1. BaNb6AgO9 in I212121, two widely spaced dopants: DFT (r2SCAN) shortest Ag–Ag distance 5.277 Å
2. Y9AgPd5Cu3 in Cm, two widely spaced dopants: DFT (r2SCAN) shortest Ag–Ag distance 4.941 Å
3. Fe5AgGe2 in R3m, closely spaced dopants: DFT (r2SCAN) shortest Ag–Ag distance 2.652 Å